DFT results

1. oxygen ingress at the (110) face of tungsten, 1.8 O atoms/nm², from its most stable site on the surface to that 2.15 to 4.3 Å deep: BEEF-vdW on rescaled rev-vdW-DF2 geometries E_a (overall, without ZPE) 5.55 eV
2. diffusion of subsurface H toward the Rh(111) surface, 1.8 H atoms/nm², from its most stable site up to 2.15 Å deep to that on the surface: RPBE on rescaled rev-vdW-DF2 geometries E_a (overall, without ZPE) 0.02 eV
3. fluorinated β-Ga2O3(010) with 11.6 F/nm², ligand transfer F* + Al(CH3)3 → CH3* + AlF(CH3)2, which hands CH3 to a top Ga atom (originally bonded to 3 F and 2 O; already with 2 CH3 in place of as many F; already 2.8 Å from its original site), 1.37 nm² cell: rev-vdW-DF2//r²SCAN+rVV10 (remark: r2SCAN+rVV10 missed its lab check on barriers; a barrierless path may exist; a higher saddle may lie on the way; a lower path may exist; a surface atom is also pulled from its site; other bonds change too; the surface is metastable, as it has a lower form) highest overall barrier between any state and a later state, with the desorption step counted 0.93 eV
4. Br-covered Nb(110) (3.3 Br atoms per nm² on the terrace), etch step *NbBr2 + *Br → NbBr3(g) (the Nb is an adatom, and takes Br from the terrace), 1.23 nm² cell: r²SCAN+rVV10 (remark: not checked against measurements; the open-shell product is less sure) highest overall barrier between any state and a later state, with the desorption step counted 5.91 eV
5. Si(111), with one F on each top Si atom, etch step (*Si)3Si• + FNO(g) → (*Si)3SiF + NO(g) (the dangling bond taking F from FNO), 1.15 nm² cell: HSE06-D3(BJ)//r²SCAN+rVV10 with a CCSD(T) cluster correction (remark: this method missed its lab check on barriers; no saddle was found; semilocal DFT tends to lower or remove radicals' barriers) highest overall barrier between any state and a later state, with the desorption step counted 0.08 eV
6. outward migration of nitrogen at the Ni/Si-terminated (111) surface of NiSi, axes b < a < c, 1.3 N atoms/nm², from its most stable site 2.15 to 4.3 Å deep to that up to 2.15 Å deep: BEEF-vdW on rescaled rev-vdW-DF2 geometries (remark: not checked against measurements; a whole plane shifted sideways, so it may depend on the slab's size) E_a (overall, without ZPE) 0.85 eV
7. α-cristobalite SiO2 cut along the (101) plane and hydroxylated to 4.9 Q³ Si–OH groups per nm², etch step (*O)3Si(CF3) + HF(g) + H2O(g) → (*O)2SiF(CF3) + *OH + H2O(g) (HF breaking the Si-O back bond, with H2O as the proton's relay), 1.63 nm² cell: HSE06-D3(BJ)//r²SCAN+rVV10 (remark: r2SCAN+rVV10 missed its lab check on barriers; a better way to the gas may need less; a lower path may exist; the saddle may be that of another motion) maximum energy increase from any state to any later state along the reaction path, counting desorption 2.28 eV
8. Br-covered Ir(111) (1.0 Br atoms per nm² on the terrace), etch step *IrBr + *Br → IrBr2(g) (the Ir is an adatom, and takes Br from the terrace), 1.02 nm² cell: r²SCAN+rVV10 (remark: not checked against measurements; the open-shell product is less sure; the saddle may be that of another motion) highest overall barrier between any state and a later state, with the desorption step counted 5.01 eV